Computed values

We ran r²SCAN on an ordered Mg$_{0.25}$Cd$_{0.75}$Se$_{0.25}$Te$_{0.75}$(11$\bar{2}$0) slab in P3m1 (6.8 Å film) and found that its electron affinity is 3.54 eV. When the (010) surface of Ga3PAs2 in Cmc21 (10.2 Å film) is calculated with PBEsol+D3(BJ), the electron affinity is 3.93 eV. When a B$_2$NP(100) slab in P$\bar{4}$m2 (13.0 Å film) is calculated with HSE, the electron affinity is 4.42 eV. When a nanosheet of Hf$_2$Zr$_2$SnS$_{10}$ in C2/m (1 layer) is calculated with r²SCAN, the electron affinity is 5.48 eV. We ran GGA-PBEsol on the (001) surface of Cu2HfSSe2 in C2/m (19.9 Å film) and found that its electron affinity is 4.05 eV. We ran r²SCAN on a nanosheet of GaSe$_2$ and found that its electron affinity is 3.87 eV. We ran SOGGA on an ordered GaP$_{0.2}$As$_{0.4}$Sb$_{0.4}$(100) slab in I$\bar{4}$m2 (4.1 Å film) and found that its electron affinity is 3.93 eV. When a (100)-oriented film of Pb$_2$SnS$_3$ (about 8 Å thick ({110} on the underlying cubic axes), with Cd for the outermost Pb) is calculated with vdW-DF-cx, the electron affinity is 4.17 eV.